{"compound": "Bi4Te3", "space_group": "R-3m, #166", "method": "r²SCAN+D4", "calculated energy band gap [eV]": 0.00}
{"compound": "Fe2LuBaO5", "space_group": "P4/mmm, #123", "method": "HLE17", "calculated energy band gap [eV]": 0.00}
{"compound": "Al2CoCu2", "space_group": "I4/mmm", "method": "DFT-r2SCAN", "formation enthalpy [eV per atom]": -0.37}
{"compound": "Mg3Cu2Hg2P4", "space_group": "P-3m1", "method": "DFT-PBEsol", "V/N [Å^3/atom]": 17.4}
{"compound": "HgPb4S3Se2", "space_group": "I4mm, #107", "method": "PET-OMat-S (machine-learned potential)", "elastic stiffness coefficient c44 [GPa]": 12.32, "Hill-averaged Poisson ratio": 0.273, "polycrystalline longitudinal sound velocity [km s⁻¹]": 2.845, "vt (polycrystal) [km s⁻¹]": 1.589, "θD from elastic constants [K]": 174.8}
{"compound": "Zn5Cd3Se4Te4", "space_group": "R3m, #160", "method": "DFT-r2SCAN", "lattice constant a [Å]": 4.275, "c lattice constant [Å]": 84.69, "density [g/cm^3]": 5.539, "mean NN distance [Å]": 2.575, "shortest bond length from Te to its first coordination sphere [Å]": 2.627, "largest Te–ligand distance in the first coordination shell [Å]": 2.821}
{"compound": "Ni4Ag3", "space_group": "I4/mmm", "method": "DFT-HSE06", "calculated energy band gap [eV]": 0.00}
{"compound": "Zn2Cs2SbP", "space_group": "P-6m2, #187", "system": "ordered P-6m2 structure with 50% unlike-atom pairs", "method": "r²SCAN0", "calculated energy band gap [eV]": 1.58}
{"compound": "PdIrNi2Ge2", "space_group": "P-6m2", "method": "DFT-PBEsol", "near-Fermi-level density of states (DOS, window half-width ≈ 0.2 eV) [states/eV per atom]": 0.616}
{"compound": "MgLaPtIn3", "space_group": "Pmma", "system": "-3% biaxial strain in the (001) plane", "method": "MACE-MPA-0 (machine-learned potential)", "total energy per atom referenced to zero strain [meV per atom]": 15.69, "average in-plane stress (σxx + σyy)/2 (tensile > 0) [GPa]": -3.664}
{"compound": "NiPt3Fe4", "space_group": "Pmmm, #47", "method": "MACE-MPA-0 (machine-learned potential)", "G_VRH [GPa]": 82.06, "Hill-averaged Young's modulus [GPa]": 216.4, "Hill-averaged Poisson ratio": 0.319, "polycrystalline longitudinal sound velocity [km s⁻¹]": 4.806, "vt (polycrystal) [km s⁻¹]": 2.481, "θD from elastic constants [K]": 347.3}
{"compound": "Co2Nb", "space_group": "P63/mmc, #194", "system": "+1.6% biaxial strain parallel to (0001), zero out-of-plane strain", "method": "DFT-HSE06", "remark": "doubtful: the cells may be in different spin or electronic states, so their differences needn't come from the stated change", "net spin moment [μ_B/atom]": 1.52}
{"compound": "Nb5Mo3", "space_group": "P4/mmm", "method": "PET-MAD-S 1.6 (machine-learned potential)", "frequency of the lowest Γ-point optical mode (negative values denote imaginary frequencies) [cm^-1]": 50.97}
{"compound": "Al3Ga4P3Sb4", "space_group": "R3m, #160", "system": "+0.8% equibiaxial strain in (0001)", "method": "DFT-PBEsol", "V/N [Å^3/atom]": 25.4}
{"compound": "Pd4MnSc5", "space_group": "P4/mmm, #123", "system": "ferromagnetic configuration", "method": "DFT (LDA)", "near-Fermi-level density of states (DOS, window half-width ≈ 0.4 eV) [states/eV per atom]": 0.797, "spin polarization around the Fermi energy [%]": -22.41}
{"compound": "AlNi2AgTe4", "space_group": "I-42m, #121", "method": "DFT-PBEsol", "remark": "without LO-TO splitting", "highest phonon wavenumber at q = 0 (without LO–TO splitting) [cm^-1]": 303}